Calculated properties

three-coordinated O vacancy next to the Al dopant in the polar phase of HfO2 (Δμ(O) = −3 eV); r2SCAN (Freysoldt); thermal trap depth (1st electron): 1.50 eV; relaxation energy (1st e⁻): 1.08 eV; binding energy: 1.17 eV